Simulation summary

compound & symmetry & functional & computed band gap of the semiconducting spin channel at the surface [eV] \\
\hline
Mn2FeRh & F-43m & the study of a magnetic slab (r2SCAN) & 0.00 \\